Q: What does DFT-HSE06 give for K6O2S (space group P-31m) (remark: without LO-TO splitting)?
A: The highest zone-center phonon is 298 cm-1.